At the harmonic transition-state theory on optB88-vdW//rev-vdW-DF2 level, the reaction Ta(CH2)(CH3)2Cl2* → Ta(CH3)2Cl2* + CH2* on Si-terminated TaSi2(10-12) (remark: the same calculation in rev-vdW-DF2 missed its lab check on barriers; the surface itself rearranges; the barrier may be far too high, as the path may not begin at the reactant's lowest pose) shows a log10 of the reverse rate constant in s⁻¹ at 300 °C, per site at unit coverages of 2.7.